{"formula": "diamond (C)", "case": "defect pair of a substitutional N dopant and a substitutional N dopant (NC–NC), lowest formation energy configuration for each q", "xc": "DFT-HSE06", "Fermi level above EV at which the stable charge state changes between +1 and 0, for a hydrostatic volume change of -1.5% [eV]": 1.268, "Fermi level above EV at which the stable charge state changes between +1 and 0, for a hydrostatic volume change of +1.5% [eV]": 1.229, "ε(+1/0) − E_VBM at -2% (001) biaxial strain, lowest-energy orientation [eV]": 1.143, "ε(+1/0) − E_VBM at +2% (001) biaxial strain, lowest-energy orientation [eV]": 0.944, "CTL (+1/0) from the valence band edge at -1% strain, [110] uniaxial loading, most favourable orientation [eV]": 1.168, "CTL (+1/0) from the valence band edge at +1% strain, [110] uniaxial loading, most favourable orientation [eV]": 1.133}
{"formula": "beta-Si₃N₄", "case": "interstitial O (Oᵢ), lowest formation energy configuration for each q", "xc": "DFT-HSE06", "remark": "the supercell may bias an open shell's anisotropy; a charge isn't stable at this strain; not checked against measurements", "Fermi level above EV at which the stable charge state changes between +1 and 0, for a hydrostatic volume change of -1.5% [eV]": -0.143, "thermodynamic transition level ε(+1/0) relative to the valence band maximum under -2% biaxial strain in the (001) plane [eV]": -0.601, "CTL (+1/0) from the valence band edge at -1% strain, [100] uniaxial loading, most favourable orientation [eV]": -0.033}
{"formula": "ferroelectric orthorhombic HfO₂", "case": "defect pair of an Al-for-Hf substitution and a N-for-O substitution (AlHf–NO), lowest formation energy configuration for each q", "xc": "DFT-HSE06", "remark": "the supercell may bias an open shell's anisotropy; not checked against measurements", "Fermi level above EV at which the stable charge state changes between +3 and +1, for a hydrostatic volume change of -1.5% [eV]": 2.034, "Fermi level above EV at which the stable charge state changes between +3 and +1, for a hydrostatic volume change of +1.5% [eV]": 2.057, "thermodynamic transition level ε(+3/+1) relative to the valence band maximum under -2% biaxial strain in the (001) plane [eV]": 1.960, "thermodynamic transition level ε(+3/+1) relative to the valence band maximum under +2% biaxial strain in the (001) plane [eV]": 2.115, "(+3/+1) charge transition level above the VBM at -1% strain under uniaxial stress along [100] [eV]": 2.011, "(+3/+1) charge transition level above the VBM at +1% strain under uniaxial stress along [100] [eV]": 2.072}
{"formula": "zincblende GaAs", "sg": "F-43m", "case": "defect pair of an O-for-As substitution and interstitial H (O_As–Hᵢ), lowest formation energy configuration for each q", "xc": "DFT-HSE06", "Fermi level above EV at which the stable charge state changes between +2 and 0, for a hydrostatic volume change of -1.5% [eV]": 0.345, "Fermi level above EV at which the stable charge state changes between +2 and 0, for a hydrostatic volume change of +1.5% [eV]": 0.501, "ε(+2/0) − E_VBM at +2% (001) biaxial strain, lowest-energy orientation [eV]": 0.430, "CTL (+2/0) from the valence band edge at -1% strain, [110] uniaxial loading, most favourable orientation [eV]": 0.336, "CTL (+2/0) from the valence band edge at +1% strain, [110] uniaxial loading, most favourable orientation [eV]": 0.394}
{"formula": "zincblende SiGe", "sg": "F-43m", "case": "Pt-for-Si substitution (PtSi), alloy with ordered site occupancies, energetically preferred defect structure taken separately for each charge", "xc": "DFT-HSE06", "remark": "the same atoms are lower as another defect; the spin is unsure; not checked against measurements", "Fermi level above EV at which the stable charge state changes between +1 and 0, for a hydrostatic volume change of -1.5% [eV]": 0.250, "Fermi level above EV at which the stable charge state changes between +1 and 0, for a hydrostatic volume change of +1.5% [eV]": 0.263, "ε(+1/0) − E_VBM at +2% (001) biaxial strain, lowest-energy orientation [eV]": 0.033, "CTL (+1/0) from the valence band edge at -1% strain, [110] uniaxial loading, most favourable orientation [eV]": 0.135, "CTL (+1/0) from the valence band edge at +1% strain, [110] uniaxial loading, most favourable orientation [eV]": 0.206}
{"formula": "c-In₂O₃", "case": "N-for-O substitution (NO), lowest formation energy configuration for each q", "xc": "DFT-HSE06", "remark": "the supercell may bias an open shell's anisotropy; not checked against measurements", "Fermi level above EV at which the stable charge state changes between +2 and 0, for a hydrostatic volume change of -1.5% [eV]": 1.463, "Fermi level above EV at which the stable charge state changes between +2 and 0, for a hydrostatic volume change of +1.5% [eV]": 1.534, "ε(+2/0) − E_VBM at +2% (001) biaxial strain, lowest-energy orientation [eV]": 1.544, "CTL (+2/0) from the valence band edge at -1% strain, [110] uniaxial loading, most favourable orientation [eV]": 1.510, "CTL (+2/0) from the valence band edge at +1% strain, [110] uniaxial loading, most favourable orientation [eV]": 1.505}
{"formula": "β-Ga₂O₃", "case": "Pd-for-Ga substitution (PdGa), lowest formation energy configuration for each q", "xc": "DFT-HSE06", "remark": "the supercell may bias an open shell's anisotropy; not checked against measurements", "Fermi level above EV at which the stable charge state changes between 0 and -1, for a hydrostatic volume change of -1.5% [eV]": 3.214, "Fermi level above EV at which the stable charge state changes between 0 and -1, for a hydrostatic volume change of +1.5% [eV]": 3.054, "thermodynamic transition level ε(0/-1) relative to the valence band maximum under -2% biaxial strain in the (001) plane [eV]": 3.287, "thermodynamic transition level ε(0/-1) relative to the valence band maximum under +2% biaxial strain in the (001) plane [eV]": 2.859, "(0/-1) charge transition level above the VBM at -1% strain under uniaxial stress along [100] [eV]": 3.175, "(0/-1) charge transition level above the VBM at +1% strain under uniaxial stress along [100] [eV]": 3.091}
{"formula": "α-quartz SiO₂", "case": "N-for-O substitution (NO), lowest formation energy configuration for each q", "xc": "DFT-HSE06", "remark": "the supercell may bias an open shell's anisotropy; not checked against measurements", "Fermi level above EV at which the stable charge state changes between 0 and -1, for a hydrostatic volume change of -1.5% [eV]": 3.733, "Fermi level above EV at which the stable charge state changes between 0 and -1, for a hydrostatic volume change of +1.5% [eV]": 3.717, "thermodynamic transition level ε(0/-1) relative to the valence band maximum under -2% biaxial strain in the (001) plane [eV]": 3.750, "thermodynamic transition level ε(0/-1) relative to the valence band maximum under +2% biaxial strain in the (001) plane [eV]": 3.683, "CTL (0/-1) from the valence band edge at -1% strain, [100] uniaxial loading, most favourable orientation [eV]": 3.737, "CTL (0/-1) from the valence band edge at +1% strain, [100] uniaxial loading, most favourable orientation [eV]": 3.709}
{"formula": "alpha-Al2O3", "sg": "R-3c", "case": "W on Al's site, in its lowest form at each charge", "xc": "DFT-HSE06", "remark": "the supercell may bias an open shell's anisotropy; not checked against measurements", "Fermi level above EV at which the stable charge state changes between +2 and +1, for a hydrostatic volume change of -1.5% [eV]": 3.149, "Fermi level above EV at which the stable charge state changes between +2 and +1, for a hydrostatic volume change of +1.5% [eV]": 3.178, "thermodynamic transition level ε(+2/+1) relative to the valence band maximum under -2% biaxial strain in the (001) plane [eV]": 3.080, "thermodynamic transition level ε(+2/+1) relative to the valence band maximum under +2% biaxial strain in the (001) plane [eV]": 3.020, "CTL (+2/+1) from the valence band edge at -1% strain, [100] uniaxial loading, most favourable orientation [eV]": 3.169, "CTL (+2/+1) from the valence band edge at +1% strain, [100] uniaxial loading, most favourable orientation [eV]": 3.143}
{"formula": "4H-SiC", "case": "defect pair of a F-for-C substitution and a P-for-Si substitution (FC–PSi), lowest formation energy configuration for each q", "xc": "DFT-HSE06", "remark": "not checked against measurements", "Fermi level above EV at which the stable charge state changes between +2 and +1, for a hydrostatic volume change of -1.5% [eV]": 2.056, "Fermi level above EV at which the stable charge state changes between +2 and +1, for a hydrostatic volume change of +1.5% [eV]": 1.981, "thermodynamic transition level ε(+2/+1) relative to the valence band maximum under +2% biaxial strain in the (001) plane [eV]": 1.801, "CTL (+2/+1) from the valence band edge at -1% strain, [100] uniaxial loading, most favourable orientation [eV]": 1.981, "CTL (+2/+1) from the valence band edge at +1% strain, [100] uniaxial loading, most favourable orientation [eV]": 1.989}
{"formula": "periclase (MgO)", "case": "O self-interstitial (Oᵢ), lowest formation energy configuration for each q", "xc": "DFT-HSE06", "remark": "not checked against measurements", "Fermi level above EV at which the stable charge state changes between 0 and -2, for a hydrostatic volume change of -1.5% [eV]": 5.084, "Fermi level above EV at which the stable charge state changes between 0 and -2, for a hydrostatic volume change of +1.5% [eV]": 4.851, "ε(0/-2) − E_VBM at -2% (001) biaxial strain, lowest-energy orientation [eV]": 4.950, "ε(0/-2) − E_VBM at +2% (001) biaxial strain, lowest-energy orientation [eV]": 4.593, "CTL (0/-2) from the valence band edge at -1% strain, [110] uniaxial loading, most favourable orientation [eV]": 4.988, "CTL (0/-2) from the valence band edge at +1% strain, [110] uniaxial loading, most favourable orientation [eV]": 4.876}
{"formula": "hexagonal GaN", "case": "Sb-for-Ga substitution (SbGa), lowest formation energy configuration for each q", "xc": "DFT-HSE06", "remark": "not checked against measurements", "Fermi level above EV at which the stable charge state changes between +2 and +1, for a hydrostatic volume change of -1.5% [eV]": 2.582, "Fermi level above EV at which the stable charge state changes between +2 and +1, for a hydrostatic volume change of +1.5% [eV]": 2.483, "thermodynamic transition level ε(+2/+1) relative to the valence band maximum under -2% biaxial strain in the (001) plane [eV]": 2.467, "thermodynamic transition level ε(+2/+1) relative to the valence band maximum under +2% biaxial strain in the (001) plane [eV]": 2.354, "(+2/+1) charge transition level above the VBM at -1% strain under uniaxial stress along [100] [eV]": 2.487, "(+2/+1) charge transition level above the VBM at +1% strain under uniaxial stress along [100] [eV]": 2.486}
{"formula": "InGaZnO₄", "sg": "P2/m", "case": "defect pair of a Zn antisite on the Ga site and a vacancy on the O sublattice (ZnGa–VO), cation-ordered structure, lowest-energy configuration for each charge state", "xc": "DFT-HSE06", "remark": "not checked against measurements", "Fermi level above EV at which the stable charge state changes between +1 and -1, for a hydrostatic volume change of -1.5% [eV]": 2.897, "thermodynamic transition level ε(+1/-1) relative to the valence band maximum under -2% biaxial strain in the (001) plane [eV]": 2.816, "(+1/-1) charge transition level above the VBM at -1% strain under uniaxial stress along [100] [eV]": 2.924, "(+1/-1) charge transition level above the VBM at +1% strain under uniaxial stress along [100] [eV]": 2.993}
{"formula": "diamond cubic Si", "sg": "Fd-3m", "case": "defect pair of a substitutional Al dopant and a substitutional Al dopant (AlSi–AlSi), lowest formation energy configuration for each q", "xc": "DFT-HSE06", "remark": "the pair may not be bound", "Fermi level above EV at which the stable charge state changes between -1 and -2, for a hydrostatic volume change of -1.5% [eV]": 1.044, "Fermi level above EV at which the stable charge state changes between -1 and -2, for a hydrostatic volume change of +1.5% [eV]": 1.050, "CTL (-1/-2) from the valence band edge at -1% strain, [110] uniaxial loading, most favourable orientation [eV]": 1.003, "CTL (-1/-2) from the valence band edge at +1% strain, [110] uniaxial loading, most favourable orientation [eV]": 1.033}
{"formula": "wurtzite AlN", "sg": "P63mc", "case": "C on N's site next to Si on Al's site, in its lowest form at each charge", "xc": "DFT-HSE06", "remark": "not checked against measurements", "Fermi level above EV at which the stable charge state changes between +1 and 0, for a hydrostatic volume change of -1.5% [eV]": 0.930, "Fermi level above EV at which the stable charge state changes between +1 and 0, for a hydrostatic volume change of +1.5% [eV]": 0.943, "thermodynamic transition level ε(+1/0) relative to the valence band maximum under -2% biaxial strain in the (001) plane [eV]": 0.989, "thermodynamic transition level ε(+1/0) relative to the valence band maximum under +2% biaxial strain in the (001) plane [eV]": 0.863, "CTL (+1/0) from the valence band edge at -1% strain, [100] uniaxial loading, most favourable orientation [eV]": 0.949, "CTL (+1/0) from the valence band edge at +1% strain, [100] uniaxial loading, most favourable orientation [eV]": 0.922}
{"formula": "bromellite (BeO)", "case": "Li-for-Be substitution (LiBe), lowest formation energy configuration for each q", "xc": "DFT-HSE06", "remark": "not checked against measurements", "Fermi level above EV at which the stable charge state changes between 0 and -1, for a hydrostatic volume change of -1.5% [eV]": 0.874, "Fermi level above EV at which the stable charge state changes between 0 and -1, for a hydrostatic volume change of +1.5% [eV]": 0.894, "thermodynamic transition level ε(0/-1) relative to the valence band maximum under -2% biaxial strain in the (001) plane [eV]": 0.756, "thermodynamic transition level ε(0/-1) relative to the valence band maximum under +2% biaxial strain in the (001) plane [eV]": 0.897, "CTL (0/-1) from the valence band edge at -1% strain, [100] uniaxial loading, most favourable orientation [eV]": 0.865, "CTL (0/-1) from the valence band edge at +1% strain, [100] uniaxial loading, most favourable orientation [eV]": 0.885}
{"formula": "HfZrO₄", "sg": "Pc", "case": "defect pair of a Ga-for-Hf substitution and a vacancy on the O sublattice (GaHf–VO), alloy with ordered site occupancies, energetically preferred defect structure taken separately for each charge", "xc": "DFT-HSE06", "remark": "the supercell may bias an open shell's anisotropy; not checked against measurements", "Fermi level above EV at which the stable charge state changes between +2 and +1, for a hydrostatic volume change of -1.5% [eV]": 0.508, "Fermi level above EV at which the stable charge state changes between +2 and +1, for a hydrostatic volume change of +1.5% [eV]": 0.537, "thermodynamic transition level ε(+2/+1) relative to the valence band maximum under -2% biaxial strain in the (001) plane [eV]": 0.519, "thermodynamic transition level ε(+2/+1) relative to the valence band maximum under +2% biaxial strain in the (001) plane [eV]": 0.535, "(+2/+1) charge transition level above the VBM at -1% strain under uniaxial stress along [100] [eV]": 0.494, "(+2/+1) charge transition level above the VBM at +1% strain under uniaxial stress along [100] [eV]": 0.540}
{"formula": "BN", "sg": "F-43m", "case": "defect pair of a C-for-B substitution and a vacancy on the N sublattice (CB–VN), lowest formation energy configuration for each q", "xc": "DFT-HSE06", "remark": "the pair may not be bound; not checked against measurements", "Fermi level above EV at which the stable charge state changes between +2 and +1, for a hydrostatic volume change of -1.5% [eV]": 2.469, "Fermi level above EV at which the stable charge state changes between +2 and +1, for a hydrostatic volume change of +1.5% [eV]": 2.582, "ε(+2/+1) − E_VBM at -2% (001) biaxial strain, lowest-energy orientation [eV]": 2.294, "ε(+2/+1) − E_VBM at +2% (001) biaxial strain, lowest-energy orientation [eV]": 2.459, "CTL (+2/+1) from the valence band edge at -1% strain, [110] uniaxial loading, most favourable orientation [eV]": 2.390, "CTL (+2/+1) from the valence band edge at +1% strain, [110] uniaxial loading, most favourable orientation [eV]": 2.457}
{"formula": "cubic Y2O3", "sg": "Ia-3", "case": "N on O's site, in its lowest form at each charge", "xc": "DFT-HSE06", "remark": "the supercell may bias an open shell's anisotropy; not checked against measurements", "Fermi level above EV at which the stable charge state changes between +2 and 0, for a hydrostatic volume change of -1.5% [eV]": 1.764, "Fermi level above EV at which the stable charge state changes between +2 and 0, for a hydrostatic volume change of +1.5% [eV]": 1.801, "ε(+2/0) − E_VBM at -2% (001) biaxial strain, lowest-energy orientation [eV]": 1.824, "ε(+2/0) − E_VBM at +2% (001) biaxial strain, lowest-energy orientation [eV]": 1.816, "CTL (+2/0) from the valence band edge at -1% strain, [110] uniaxial loading, most favourable orientation [eV]": 1.801, "CTL (+2/0) from the valence band edge at +1% strain, [110] uniaxial loading, most favourable orientation [eV]": 1.788}
{"formula": "zincblende InP", "case": "P antisite on the In site (PIn), lowest formation energy configuration for each q", "xc": "DFT-HSE06", "Fermi level above EV at which the stable charge state changes between +2 and +1, for a hydrostatic volume change of -1.5% [eV]": 1.007, "Fermi level above EV at which the stable charge state changes between +2 and +1, for a hydrostatic volume change of +1.5% [eV]": 0.973, "ε(+2/+1) − E_VBM at -2% (001) biaxial strain, lowest-energy orientation [eV]": 0.924, "ε(+2/+1) − E_VBM at +2% (001) biaxial strain, lowest-energy orientation [eV]": 0.833, "CTL (+2/+1) from the valence band edge at -1% strain, [110] uniaxial loading, most favourable orientation [eV]": 0.917, "CTL (+2/+1) from the valence band edge at +1% strain, [110] uniaxial loading, most favourable orientation [eV]": 0.922}
{"formula": "zinc-blende GaP", "sg": "F-43m", "case": "N on P's site next to a vacancy of P, in its lowest form at each charge", "xc": "DFT-HSE06", "remark": "not checked against measurements", "Fermi level above EV at which the stable charge state changes between +1 and -1, for a hydrostatic volume change of -1.5% [eV]": 1.065, "Fermi level above EV at which the stable charge state changes between +1 and -1, for a hydrostatic volume change of +1.5% [eV]": 1.176, "ε(+1/-1) − E_VBM at -2% (001) biaxial strain, lowest-energy orientation [eV]": 0.814, "ε(+1/-1) − E_VBM at +2% (001) biaxial strain, lowest-energy orientation [eV]": 1.032, "CTL (+1/-1) from the valence band edge at -1% strain, [110] uniaxial loading, most favourable orientation [eV]": 1.033, "CTL (+1/-1) from the valence band edge at +1% strain, [110] uniaxial loading, most favourable orientation [eV]": 1.106}
{"formula": "diamond-cubic Ge", "case": "substitutional Mg dopant (MgGe), lowest formation energy configuration for each q", "xc": "DFT-HSE06", "Fermi level above EV at which the stable charge state changes between -1 and -2, for a hydrostatic volume change of -1.5% [eV]": 0.200, "Fermi level above EV at which the stable charge state changes between -1 and -2, for a hydrostatic volume change of +1.5% [eV]": 0.185, "ε(-1/-2) − E_VBM at -2% (001) biaxial strain, lowest-energy orientation [eV]": 0.157, "ε(-1/-2) − E_VBM at +2% (001) biaxial strain, lowest-energy orientation [eV]": 0.041, "CTL (-1/-2) from the valence band edge at -1% strain, [110] uniaxial loading, most favourable orientation [eV]": 0.163, "CTL (-1/-2) from the valence band edge at +1% strain, [110] uniaxial loading, most favourable orientation [eV]": 0.167}